Computed values

Mg/Ti co-substituted AlN in the layered hexagonal phase, kept flat, with cation-site fractions of 16.7% and 16.7%, respectively, lattice-matched in plane to wurtzite (0001), biaxially strained by 0%, one SQS supercell (Al32Mg8Ti8N48) | DFT-LDA (remark: not checked against measurements) | energy relative to the wurtzite film: 213.8 meV per formula unit
layered hexagonal Al0.75Sc0.25N, held flat, with Zr substituted on 6.25% of cation sites and 2.08% of cation sites left vacant for charge compensation, lattice-matched in plane to wurtzite (0001), biaxially strained by -1%, one SQS supercell (Al32Sc12Zr3N48) | DFT (r2SCAN) (remark: not checked against measurements) | energy relative to the wurtzite film: 265.9 meV per formula unit
layered hexagonal (held flat) GaN with In on 8.33% of the cation sites, clamped to the wurtzite phase's (0001) plane at -2% biaxial strain, one quasi-random Ga44In4N48 cell | DFT (PBEsol) (remark: not checked against measurements) | energy relative to the wurtzite film: 629.1 meV per formula unit
Mg/Ta co-substituted AlN in the layered hexagonal phase, kept flat, with cation-site fractions of 25% and 12.5%, respectively, lattice-matched in plane to wurtzite (0001), biaxially strained by -3%, one SQS supercell (Al30Mg12Ta6N48) | r2SCAN+rVV10 (remark: not checked against measurements) | energy relative to the wurtzite film: 456.4 meV per formula unit